According to r2SCAN+rVV10, trimethylindium on a clean copper (110) surface (coverage 0.93 per nm², reacted: split into InCH3 (on Cu) and 2 × CH3 (on Cu), 2 In-C bonds opened) has a q_Bader(adsorbate), summed over its original atoms of -0.38 e and a ΔΦ_ads of -0.30 eV.